r²SCAN gives H interstitial near the o-HfO2(100)/a-SiO2 interface (depth of 2.8 Å in amorphous SiO2 from interface 2, 1 O neighbor(s) in charge state +1, 1 Hf and 1 Si neighbor(s) in charge state -1) (remark: one site in one model; its depth differs with its charge; the same calculation in HSE06 missed its lab check) a CTL (+1/-1) relative to the o-HfO2 VBM of 3.49 eV.